With rev-vdW-DF2, we obtain for adsorbed H2 on Rh(111) with preadsorbed Cl at 4.0 atoms/nm² (in-plane cell area 1.01 nm²) (remark: this method missed its lab check on clean surfaces; it may split as it lands) a change in adsorbate binding energy from the clean surface (positive = weakened, negative = strengthened) of 0.13 eV.
Calculations on H2 adsorbed on Ru(0001) precovered with 6.9 Cl per nm² (1.02 nm² cell) with rev-vdW-DF2 (remark: this method missed its lab check on clean surfaces; it may split as it lands; it binds differently on the clean surface) yield a change in adsorbate binding energy from the clean surface (positive = weakened, negative = strengthened) of 0.47 eV.
With rev-vdW-DF2, we obtain for adsorbed HCl on Mo(321) with preadsorbed Cl at 9.0 atoms/nm² (in-plane cell area 1.11 nm²) (remark: this method missed its lab check on clean surfaces; an adsorbed state may be short-lived; it binds differently on the clean surface) a change in adsorbate binding energy from the clean surface (positive = weakened, negative = strengthened) of 0.20 eV.
With RPBE//rev-vdW-DF2, we obtain for CH3CH2I adsorbed on Ir(111) precovered with 1.9 hfac per nm² (1.61 nm² cell, hfac: hexafluoroacetylacetonate) (remark: the same calculation in rev-vdW-DF2 missed its lab check on clean surfaces; the clean surface's cell may differ in width) a change in adsorbate binding energy from the clean surface (positive = weakened, negative = strengthened) of 0.68 eV.